Computed values

According to non-spin-polarized r2SCAN+rVV10//rev-vdW-DF2, the dissociation of adsorbed CCHCHCCCH2CC into adsorbed CCHCHCCCHCC and H on Ir(211) (remark: the same calculation in rev-vdW-DF2 missed its lab check; these minima needn't be the lowest) has an activation barrier of the forward step, referenced to the local minimum just before the saddle point of 0.778 eV and a reverse activation barrier from the local minimum immediately after the transition state of 0.299 eV.

At the non-spin-polarized r2SCAN+rVV10//rev-vdW-DF2 in VASP level, the dissociation of adsorbed (CH3)3CNH2 into adsorbed (CH3)3CNH and H on W(110) (remark: the same calculation in rev-vdW-DF2 missed its lab check; these minima needn't be the lowest) shows an activation barrier of the forward step, referenced to the local minimum just before the saddle point of 0.738 eV and a reverse activation barrier from the local minimum immediately after the transition state of 1.755 eV.